First-principles data

When Cs2PbHgCl6 (P4/mmm) (P4/mmm site ordering, fraction of unlike pairs = 67%) is calculated with HSE06, the density is 4.375 g cm⁻³ and the mean nearest-neighbor separation is 2.936 Å.
We ran HSE06 on Rb2Na2AuBr2Cl (P2/m) and found that its density is 3.608 g cm⁻³, its mean nearest-neighbor separation is 3.205 Å, its length of lattice vector a is 8.091 Å, its cell parameter along the b axis is 4.564 Å, its lattice constant c is 8.105 Å and its lattice parameter β (conventional cell) is 110.5 deg.
When W2NbS6 (P-6m2) is calculated with r²SCAN+D3(BJ), the density is 6.353 g cm⁻³, the mean nearest-neighbor separation is 2.425 Å, the length of lattice vector a is 3.220 Å, the lattice constant c is 19.01 Å and the mean distance between the niobium site and the 6 closest atoms is 2.446 Å.
When Y4SeS3 (Cmmm) is calculated with r2SCAN, the density is 5.047 g cm⁻³, the mean nearest-neighbor separation is 2.742 Å, the length of lattice vector a is 7.923 Å, the cell parameter along the b axis is 11.18 Å, the lattice constant c is 3.943 Å and the mean distance between the yttrium site and the 6 closest atoms is 2.797 Å.
When KSrHfNbO6 (F-43m) is calculated with HSE06, the density is 6.201 g cm⁻³, the mean nearest-neighbor separation is 2.164 Å, the length of lattice vector a is 8.089 Å and the mean distance between the potassium site and the 12 closest atoms is 2.860 Å.
When NpCo2 (R-3m) is calculated with PBEsol, the density is 15.12 g cm⁻³, the mean nearest-neighbor separation is 2.521 Å, the length of lattice vector a is 4.824 Å, the lattice constant c is 11.61 Å and the mean distance between the cobalt site and the 6 closest atoms is 2.398 Å.
When ScSbLa2O6 (R3) is calculated with r2SCAN, the density is 6.228 g cm⁻³, the mean nearest-neighbor separation is 2.161 Å, the length of lattice vector a is 6.032 Å, the lattice constant c is 27.44 Å and the mean distance between the lanthanum site and the 6 closest atoms is 2.486 Å.
When Ga2AlAs3 (Cmc2_1) (Cmc21 site ordering, fraction of unlike pairs = 44%) is calculated with HSE06, the density is 4.738 g cm⁻³, the mean nearest-neighbor separation is 2.453 Å, the length of lattice vector a is 4.005 Å, the cell parameter along the b axis is 20.79 Å and the lattice constant c is 6.587 Å.